Calculated properties

substitutional Al at the Zr site 4.3 Å below the Si-terminated ZrSi2(021) surface, axes c < a < b; BEEF-vdW on rescaled rev-vdW-DF2 geometries (remark: the same calculation in rev-vdW-DF2 missed its lab check on pure metals); substitution energy of Al for Zr relative to bulk Al and bulk Zr: 3.92 eV